Calculated properties

CH3-functionalized a-SiO2 with 4.1 Si-CH3 sites per nm², C atom (in C2H4O2; bonded to 3 H and C) of reacted acetic acid (turned into C3H7O2 (with CH3 from the slab, on Si)), surface concentration Γ = 0.69 nm⁻² | r2SCAN ΔSCF on r2SCAN+rVV10 geometries (remark: not checked against measurements; one small patch, and a learned potential made the glass; other products may be lower) | C 1s binding energy minus that of C bonded to 3 H and C in gaseous AcOH: -1.99 eV | C 1s BE shift due to initial-state effects (ref. C bound to 3 H and C in AcOH vapour): -1.04 eV | final-state contribution to the C 1s core-level shift relative to C bonded to 3 H and C in gas-phase AcOH: -0.95 eV
Ru(0001) surface with a 1/4 ML p(2×2) oxygen adlayer in hcp hollow sites, C atom (bonded to H, 2 C and Ru, and to Ru of the surface) of intact adsorbed RuCp2, surface concentration Γ = 0.99 nm⁻² | RPBE ΔSCF on r2SCAN+rVV10 geometries (remark: not checked against measurements) | work-function-corrected C 1s BE shift (adsorbate-free surface Φ added) relative to C bonded to H, 2 C and Ru in gas-phase Ru(C5H5)2: -0.44 eV